BiNiF₆ (R3̄), Zn dopant on a Ni site, substituted fraction x = 1/4
functional: MS0
remark: doubtful: the cells may differ in a second way, such as a distortion that only some of them made, so their differences needn't come from the stated change
maximum atom-resolved spin moment: 0.873 μ_B

Nb₃ReSe₈ (Cm), sheet, 2L
functional: HSE06+D3(BJ)
maximum atom-resolved spin moment: 0.678 μ_B

BaCoSe₂O₈ (R3̄)
functional: BEEF-vdW
maximum atom-resolved spin moment: 2.630 μ_B

GeAl₂O₄ (Ama2), neutral Ge vacancy defect, simulation box of 42 atoms
functional: LDA
remark: doubtful: the run may have ended in a false, metastable or unconverged electronic or spin state
maximum atom-resolved spin moment: 0.000 μ_B

Na₂NiPbO₄ (P2/m)
functional: mBJ
maximum atom-resolved spin moment: 1.805 μ_B

In₁₅PdSb₁₆ (I4̄3m)
functional: r2SCAN
remark: doubtful
maximum atom-resolved spin moment: 0.000 μ_B

LiCoSO₄F (P1̄)
functional: PBEsol
maximum atom-resolved spin moment: 2.583 μ_B

cuprite Cu₂O, Sb dopant on a Cu site, substituted fraction x = 1/16
functional: HLE17
maximum atom-resolved spin moment: 0.473 μ_B

SrCuO₆I (P312)
functional: r2SCAN+D4
maximum atom-resolved spin moment: 1.019 μ_B

Ca2MnTaO6 (P21/m)
functional: HSE06
maximum atom-resolved spin moment: 3.775 μ_B

CsSnGaF₆ (P1), neutral F vacancy defect (site 2 of 6), simulation box of 27 atoms
functional: HSE06
remark: doubtful: differences from other cells or methods may come from unequal k-meshes, smearings or other settings
maximum atom-resolved spin moment: 0.195 μ_B

NiS6F2 (C2/m), sheet, 1 layer
functional: r2SCAN+rVV10
remark: not the ground state
maximum atom-resolved spin moment: 1.632 μ_B